Simulation summary

According to DD-PBE0 on HSE06 geometries, Rh_{Si} in 4H-carborundum (4H polytype, charge 0, spin 1/2, on the hexagonal site of Si, about Cs symmetry, nucleus: Rh with 4 C at 1.98 to 2.06 Å, part of the defect and with the most spin) has a spin density integrated over the atom's Voronoi cell of 0.397 electrons.
According to DFT (r2SCAN), an O atom (bonded to 1 In, 1 Ga and 2 Zn; to 1 In, 1 Ga and 1 Zn without the defect; 3.34 Å from the defect) at interstitial H (charge -1; as a hydroxyl; nearest metals Ga at 2.6 Å, Ga at 2.7 Å, In at 2.7 Å, In at 2.8 Å and In at 3.2 Å) in amorphous 3:1:1 indium-gallium-zinc oxide (remark: not checked against measurements; a learned potential made the glass; metals trap two of the electrons, and in HSE06 such forms are almost never as stable as charge +1; without the cell's charged background, about 0.2 eV higher per unit of positive charge; with the core hole its sign may differ) has an O 1s binding energy shift without final-state effects, relative to the O average in the defect-free film of 0.22 eV and an O 1s binding energy shift without final-state effects, relative to the same atom in the absence of the defect of 0.05 eV.
At the HSE06 on r2SCAN geometries level, an O atom (bonded to 4 Zn at 1.94 to 2.03 Å) in a-In-Zn-O (cation ratio In:Zn = 1:5) (pristine, quenched model 4) (remark: such values missed their lab check; a learned potential made the glass) shows a ¹⁷O QCC (C_Q) of -2.17 MHz.
At the rev-vdW-DF2 level, the band of the O-H stretch of hydrogen-bonded OH bonded to two Hf (the lower in wavenumber of 2 such; one mode per cell) at the reacting site after the step N-H* + HfCl4 → N-HfCl3* + HCl on amine-functionalized monoclinic HfO2(001) (3.8 bridging NH2 per nm², 3.8 bridging OH per nm²) (1.1 nm² per periodic cell) (remark: the product may have lower forms) shows an average length of the bonds undergoing the stretching vibration of 1.027 Å.
At the RPBE//r2SCAN+rVV10 level, the removal of one surface atom as GeF(g) on Ge(100)-(2×1), with one Cl on each dimer atom, after replacing 0.8 Cl per nm² by F (1.28 nm² cell) (remark: not checked against measurements; an upper bound) shows a ΔE_rem (minimum over sites found, any ligands supplied by the surface) of 3.32 eV.
At the PBEsol ΔSCF on r2SCAN+rVV10 geometries level, an O atom (in a molecule with no bond to the surface; bonded to H and C; accepting an H bond from O, donating an H bond to O) of intact adsorbed 2,2,6,6-tetramethyl-3,5-heptanedione (enol) on surface-hydroxylated (0001) α-Al2O3 (areal density of bridging OH = 15.3 nm⁻²) (coverage = 0.73/nm2) (remark: its lab check passed, but had no case like this) shows a BE(O 1s) relative to E_vac of the surface prior to adsorption (single-line experimental calibration) of 538.07 eV and an O 1s BE shift from the substrate signal of 3.73 eV.
At the level of a mean-field microkinetic model on r2SCAN+rVV10//rev-vdW-DF2 (worse than guessing on published processes), two-step (AB) thermal ALD of Pt on single-crystal Pt(111), A = Pt(CH3)2(CO)2, B = N2O (doses: 10 Pa for 2 s then 100 Pa for 10 s, with 5 s purges) (remark: this model missed its lab check; the model has no sink for the precursor's carbon, so any that stays limits growth; saturation is unsure, as dense layers rebuild the surface; no growth of Pt, with solid C favoured; that may be false, as this functional puts deposition too far uphill) shows a net Pt growth per cycle at 100 °C of 0.00 atoms/nm².
At the harmonic transition-state theory on RPBE//rev-vdW-DF2 level, the reaction Al(dmap)(CH3)* → Al(dmap)* + CH3* on Al/Cu-terminated η2-CuAl(001) (axes b < c < a) (dmap: 1-dimethylamino-2-propoxide) (remark: the barrier may be too low, as DFT didn't follow the whole path) shows a log10(kf/s⁻¹) at 200 °C of 4.6, a log10(kf/s⁻¹) at 300 °C of 6.0, a log10(kf/s⁻¹) at 400 °C of 7.0 and a log10(k_rev/s⁻¹) at 300 °C, per site at unit coverages of 4.5.
At the harmonic transition-state theory on r2SCAN+rVV10//rev-vdW-DF2 level, H atom transfer from adsorbed Ni(CH2CHCH2)2 to the Al-terminated NiAl(100) surface, leaving Ni(CH2CHCH2)(CH2CHCH)* (remark: the same calculation in rev-vdW-DF2 missed its lab check on barriers) shows a log10(kf/s⁻¹) at 200 °C of 6.8, a log10(kf/s⁻¹) at 300 °C of 8.0, a log10(kf/s⁻¹) at 400 °C of 8.8, a log10(k_rev/s⁻¹) at 300 °C, per site at unit coverages of 0.0 and a base-10 logarithm of the reactive sticking coefficient at 300 °C of 0.0.
At the HSE06 ΔSCF on r2SCAN geometries level, a Ga atom (neighbours O at 1.81, 1.85, 1.87 and 1.88 Å; nearest metal Zn at 2.88 Å) in amorphous 2:1:3 indium-gallium-zinc oxide (pristine, quenched model 4) (remark: not checked against measurements; a learned potential made the glass) shows a Ga 2p core-level shift (CLS) from the mean Ga binding energy in the pristine film of -0.23 eV.
At the DFT-PBEsol level, (Na, F) co-substituted perovskite CaTiO3 (1 Na on Ca sites and 1 F on O sites per 8 formula units) (lowest-energy configuration found, zero stress, space group Pm, pseudocubic axes with a ≤ b ≤ c) (remark: not checked against measurements; the perovskite cell's tilts and polarity may come from its cation order) shows a mean octahedron–anion–octahedron bond angle of 153.8 ° and a largest absolute difference between a cell angle and 90° of 1.0 °.
According to DFT-PBEsol, Ba5Zr4O13 in the Ruddlesden-Popper structure (no residual stress, S.G. C2/c, a ≤ b in the ideal RP frame, single domain at 0 K under constant strain) (remark: its symmetry isn't settled) has a static relative permittivity εr (lowest principal value) of 33.3, a middle eigenvalue of ε_static of 49.2 and a maximum static dielectric eigenvalue ε_max of 59.1.
According to DFT (r2SCAN), F at the coincidence interface of Cu(111) with Ti(0001) (one solute atom per 0.66 nm², matched at 4:3 surface cells, rotated by 30°, Ti strained by -0.6% and -0.6%) (remark: not checked against measurements; an idealized interface, with no sites tried inside the Ti; the conductor would break within itself first) has a solute segregation energy from a bulk Cu substitutional site to the Ti fracture surface (negative = favourable) of -4.94 eV.
At the DFT (r2SCAN) level, Vac_{O}-mediated N_{O} diffusion in zircon (ZrSiO4) (path: the lowest for long-range travel, charge -1) (remark: a rival form or path lies close; not checked against measurements) shows a migration volume (positive if pressure raises the barrier) of 9.6 Å3, a strain derivative of the migration barrier for biaxial strain in the (001) plane (tensile positive) of -103 meV/%, a lowest (signed) strain coefficient of the migration energy among orientations, under uniaxial tension along [100] of -65 meV/% and a max. dE_m/dε over orientations (uniaxial stress ∥ [100], tensile ε > 0) of -34 meV/%.
According to PBEsol on HSE06 geometries, Cd_{Si} in alpha-quartz silicon(IV) oxide (P3_221) (charge -1, spin 1/2, about C1 symmetry, nucleus: Si with 4 O at 1.60 to 1.66 Å, 1.66 Å from the atom with the most spin) (remark: the isotropic part lacks core polarization) has an isotropic part of the ²⁹Si hyperfine tensor of 29.1 MHz and an anisotropic ²⁹Si hyperfine constant b (A∥ = a + 2b) of -0.76 MHz.
At the hybrid DFT (HSE06) level, the (Zn_{Ga} + In_{Ga}) complex in gallium mononitride (spin magnetic moments of 1 and 0 μB in charge states 0 and -1, respectively) (remark: such barriers missed their lab check, and real ones can be far lower) shows a classical electron-capture energy barrier from the crossing of the configuration-coordinate curves, initial charge 0 of 1.70 eV.